DFT results

When ZrP2S6 (Fdd2) is calculated with r2SCAN+rVV10, the m_e* (DOS) is 5.4 mₑ, the 300 K effective density of conduction-band states N_C is 3.2e+20 per cm³, the E_CB2 − E_CB1 is 0.00 eV, the hole eff. mass is 2.2 mₑ, the hole density-of-states effective mass is 5.0 mₑ and the valence band effective density of states N_v at 300 K is 2.8e+20 per cm³. We ran r2SCAN on strontium oxide (SrO) (P6_3/mmc) and found that its m_e* (DOS) is 1.4 mₑ, its 300 K effective density of conduction-band states N_C is 4.3e+19 per cm³, its E_CB2 − E_CB1 is 0.00 eV, its hole eff. mass is 1.4 mₑ, its hole density-of-states effective mass is 1.5 mₑ and its valence band effective density of states N_v at 300 K is 4.8e+19 per cm³. We ran r2SCAN+rVV10 on barium calcium zinc phosphide (BaCaZnP2) (Cmc2_1) and found that its m_e* (DOS) is 0.47 mₑ, its 300 K effective density of conduction-band states N_C is 8.2e+18 per cm³, its E_CB2 − E_CB1 is 1.22 eV, its hole eff. mass is 0.58 mₑ, its hole density-of-states effective mass is 1.0 mₑ and its valence band effective density of states N_v at 300 K is 2.5e+19 per cm³. When cesium palladium arsenide (Cs2PdAs2) (Cmcm) is calculated with r2SCAN+rVV10, the m_e* (DOS) is 2.0 mₑ, the 300 K effective density of conduction-band states N_C is 7.3e+19 per cm³, the E_CB2 − E_CB1 is 0.22 eV, the hole eff. mass is 1.4 mₑ, the hole density-of-states effective mass is 2.8 mₑ and the valence band effective density of states N_v at 300 K is 1.2e+20 per cm³. We ran r2SCAN+rVV10 on C15H17Cl2NO (Cc) and found that its m_e* (DOS) is 2.1 mₑ, its 300 K effective density of conduction-band states N_C is 7.5e+19 per cm³, its E_CB2 − E_CB1 is 0.29 eV, its hole eff. mass is 24 mₑ, its hole density-of-states effective mass is 12 mₑ and its valence band effective density of states N_v at 300 K is 1.1e+21 per cm³. When BeGeN2 (Pna2_1) is calculated with r2SCAN, the m_e* (DOS) is 0.36 mₑ, the 300 K effective density of conduction-band states N_C is 5.5e+18 per cm³, the E_CB2 − E_CB1 is 1.36 eV, the hole eff. mass is 1.3 mₑ, the hole density-of-states effective mass is 1.5 mₑ and the valence band effective density of states N_v at 300 K is 4.8e+19 per cm³. When rubidium zinc tin telluride (Rb2Zn2SnTe4) (C2/m) is calculated with r2SCAN+rVV10, the m_e* (DOS) is 0.86 mₑ, the 300 K effective density of conduction-band states N_C is 2e+19 per cm³, the E_CB2 − E_CB1 is 0.90 eV, the hole eff. mass is 0.66 mₑ, the hole density-of-states effective mass is 2.7 mₑ and the valence band effective density of states N_v at 300 K is 1.1e+20 per cm³. When RbK2DyV2O8 (P-3m1) is calculated with r2SCAN, the m_e* (DOS) is 2.7 mₑ, the 300 K effective density of conduction-band states N_C is 1.1e+20 per cm³, the E_CB2 − E_CB1 is 0.00 eV, the hole eff. mass is 3.6 mₑ, the hole density-of-states effective mass is 10 mₑ and the valence band effective density of states N_v at 300 K is 8e+20 per cm³.